Compound, Case, Theory, Nearest Mo neighbour distance from the W solute [angstrom], net atomic charge of the W solute (Bader) [e], V_Vor(W solute) [Å3]
W at the Σ13 (431)[-111] symmetric tilt grain boundary in bcc Mo, "most stable solute configuration, Γ = 1/1.01 atoms/nm²", r²SCAN, 2.67, -0.17, 15.9